{"compound": "gaseous CrO2(NMe2)2⁺", "system": "doublet, cation of: bis(dimethylamido)dioxochromium", "method": "ωB97X-D3(BJ)", "Cr partial atomic charge (Hirshfeld) [e]": 0.74, "partial charge per O atom (Hirshfeld) [e]": -0.28, "Hirshfeld charge on each NMe2 ligand [e]": 0.41, "Cr Hirshfeld spin population": -0.60, "Hirshfeld spin population on each O atom": 0.04, "Hirshfeld (stockholder) spin population of each dimethylamido moiety": 0.76}